* silylated SiO2 (α-cristobalite, (101) face) with 2.4 –OSi(CH₃)₃ and 2.4 residual OH per nm², S atom (in O2S; bonded to 2 O, and to C of the surface) of reacted SO2 (turned into CH3O2S (with CH3 from the slab, on Si)), θ = 0.61 nm⁻²: r²SCAN ΔSCF on r²SCAN+rVV10 geometries (remark: its lab check passed, but had no case like this; one of several forms of this termination; other products may be lower) S 2p3/2 binding energy (referenced to the vacuum level of the adsorbate-free surface, calibrated to one measured line) 171.44 eV